{"compound": "V2Pd", "space_group": "Fmmm", "method": "DFT-PBEsol", "compression modulus [GPa]": 213}
{"compound": "HAlS2", "space_group": "R3m", "method": "DSH", "calculated bandgap [eV]": 4.30}
{"compound": "Hf2SnTiO8", "space_group": "Cmm2", "method": "DFT-r2SCAN", "ΔEf [eV/atom]": -3.15}
{"compound": "HfSnS2", "space_group": "R-3m", "method": "DFT (LDA)", "cell volume per atom [Å³/atom]": 22.1}
{"compound": "AlScIrPt", "space_group": "F-43m", "method": "DFT (LDA)", "electronic DOS in a window of about ±0.2 eV centered on the Fermi energy [states/eV per atom]": 0.572, "mean magnitude of the group velocity on the Fermi surface [10⁵ m/s]": 5.202}
{"compound": "PdSn2", "space_group": "Fm-3m", "system": "+3% strain applied along the [001] axis", "method": "DFT-r2SCAN", "remark": "without LO-TO splitting", "highest-frequency Γ mode without LO–TO splitting [1/cm]": 138}
{"compound": "ZrAgGa2", "space_group": "P4/mmm", "method": "sX-LDA", "calculated bandgap [eV]": 0.00}
{"compound": "MgTiAuPt", "space_group": "F-43m", "method": "r2SCAN+SOC", "cell volume per atom [Å³/atom]": 16.3}